DFT results

| Formula | Symmetry | Functional | Result |
|---|---|---|---|
| GaRh4Y2Si3 | P-4m2, #115 | DFT (r2SCAN) | free-carrier plasma energy without interband screening 4.10 eV; lowest unscreened intraband plasma energy over electric-field directions 2.67 eV; energy of the lowest plasmon mode 18.01 eV; plasmonic figure of merit −ε′/ε″ at 633 nm 0.19; αs (opaque sample) 40 %; luminous transmittance T_lum for a 10 nm thin film 34 % |
| Ga2Cu3La3 | Cmcm, #63 | DFT (r2SCAN) | free-carrier plasma energy without interband screening 2.54 eV; lowest unscreened intraband plasma energy over electric-field directions 2.29 eV; energy of the lowest plasmon mode 12.50 eV; plasmonic figure of merit −ε′/ε″ at 633 nm 0.27; αs (opaque sample) 39 %; luminous transmittance T_lum for a 10 nm thin film 27 % |
| BiInBa2P | P21/m, #11 | r²SCAN+rVV10 | free-carrier plasma energy without interband screening 1.99 eV; lowest unscreened intraband plasma energy over electric-field directions 0.60 eV; energy of the lowest plasmon mode 10.43 eV; αs (opaque sample) 66 %; luminous transmittance T_lum for a 10 nm thin film 45 %; width of the energy range where the principal components of Re ε differ in sign 0.19 eV |
| Sc2YGeC | P4/mmm, #123 | DFT (r2SCAN) | free-carrier plasma energy without interband screening 3.09 eV; energy of the lowest plasmon mode 14.84 eV; interband transition threshold 0.59 eV; αs (opaque sample) 55 %; luminous transmittance T_lum for a 10 nm thin film 30 %; width of the energy range where the principal components of Re ε differ in sign 0.00 eV |
| Au2Pd8Te | Immm, #71 | DFT (r2SCAN) | free-carrier plasma energy without interband screening 4.07 eV; lowest unscreened intraband plasma energy over electric-field directions 3.56 eV; plasmonic figure of merit −ε′/ε″ at 633 nm 0.46; αs (opaque sample) 35 %; luminous transmittance T_lum for a 10 nm thin film 28 %; width of the energy range where the principal components of Re ε differ in sign 0.00 eV |
| Pt5TlP | P4/mmm | DFT (r2SCAN) | free-carrier plasma energy without interband screening 3.54 eV; lowest unscreened intraband plasma energy over electric-field directions 3.29 eV; energy of the lowest plasmon mode 18.65 eV; αs (opaque sample) 41 %; luminous transmittance T_lum for a 10 nm thin film 16 %; width of the energy range where the principal components of Re ε differ in sign 0.00 eV |
| Y4N3F | Cmmm | DFT (r2SCAN) | free-carrier plasma energy without interband screening 4.51 eV; lowest unscreened intraband plasma energy over electric-field directions 3.96 eV; energy of the lowest plasmon mode 2.38 eV; width of the transparency window above the plasmon 0.25 eV; plasmonic figure of merit −ε′/ε″ at 633 nm 1.1; αs (opaque sample) 46 % |
| Zn2Ga2Al3 | P-1 | DFT (r2SCAN) | free-carrier plasma energy without interband screening 9.24 eV; lowest unscreened intraband plasma energy over electric-field directions 8.38 eV; energy of the lowest plasmon mode 14.03 eV; plasmonic figure of merit −ε′/ε″ at 633 nm 1.3; αs (opaque sample) 15 %; luminous transmittance T_lum for a 10 nm thin film 10 % |
| Ir3NpCa2 | R-3m, #166 | DFT (r2SCAN) | free-carrier plasma energy without interband screening 3.02 eV; lowest unscreened intraband plasma energy over electric-field directions 2.79 eV; energy of the lowest plasmon mode 12.99 eV; αs (opaque sample) 46 %; luminous transmittance T_lum for a 10 nm thin film 19 %; width of the energy range where the principal components of Re ε differ in sign 0.00 eV |
| Ru6TiSi5 | Cmmm, #65 | DFT (r2SCAN) | free-carrier plasma energy without interband screening 2.63 eV; lowest unscreened intraband plasma energy over electric-field directions 2.05 eV; energy of the lowest plasmon mode 23.97 eV; αs (opaque sample) 53 %; luminous transmittance T_lum for a 10 nm thin film 26 %; width of the energy range where the principal components of Re ε differ in sign 0.00 eV |
| InSb2Se | P21/m, #11 | r²SCAN+rVV10 | free-carrier plasma energy without interband screening 3.19 eV; lowest unscreened intraband plasma energy over electric-field directions 1.13 eV; energy of the lowest plasmon mode 15.25 eV; αs (opaque sample) 44 %; luminous transmittance T_lum for a 10 nm thin film 17 %; width of the energy range where the principal components of Re ε differ in sign 0.16 eV |
| BiSrBa | F-43m, #216 | r²SCAN+rVV10 | free-carrier plasma energy without interband screening 2.92 eV; energy of the lowest plasmon mode 0.93 eV; interband transition threshold 1.04 eV; width of the transparency window above the plasmon 0.11 eV; αs (opaque sample) 70 %; luminous transmittance T_lum for a 10 nm thin film 63 % |
| TaTiTe4 | P-3m1, #164 | r²SCAN+rVV10 | free-carrier plasma energy without interband screening 3.32 eV; lowest unscreened intraband plasma energy over electric-field directions 1.44 eV; energy of the lowest plasmon mode 18.03 eV; αs (opaque sample) 56 %; luminous transmittance T_lum for a 10 nm thin film 49 %; width of the energy range where the principal components of Re ε differ in sign 0.00 eV |
| MoTiP | P-62m, #189 | DFT (r2SCAN) | free-carrier plasma energy without interband screening 2.54 eV; lowest unscreened intraband plasma energy over electric-field directions 2.12 eV; energy of the lowest plasmon mode 22.04 eV; αs (opaque sample) 44 %; luminous transmittance T_lum for a 10 nm thin film 13 %; width of the energy range where the principal components of Re ε differ in sign 0.00 eV |
| Zr2RhPt | Amm2 | DFT (r2SCAN) | free-carrier plasma energy without interband screening 4.27 eV; lowest unscreened intraband plasma energy over electric-field directions 3.76 eV; energy of the lowest plasmon mode 12.55 eV; αs (opaque sample) 42 %; luminous transmittance T_lum for a 10 nm thin film 22 %; width of the energy range where the principal components of Re ε differ in sign 0.00 eV |
| ordered Ta1.5Nb1.5Ir | R32, #155 | DFT (r2SCAN) | free-carrier plasma energy without interband screening 3.89 eV; energy of the lowest plasmon mode 16.83 eV; αs (opaque sample) 35 %; luminous transmittance T_lum for a 10 nm thin film 11 %; width of the energy range where the principal components of Re ε differ in sign 0.00 eV; average imaginary part of the interband relative permittivity (800–2500 nm) 56 |